Fe₂NiO₆Si in P1̄, No. 2 by r2SCAN+U -> theoretical density 4.67 g cm⁻³, signed distance to the hull of all other phases (positive above) 48 meV/atom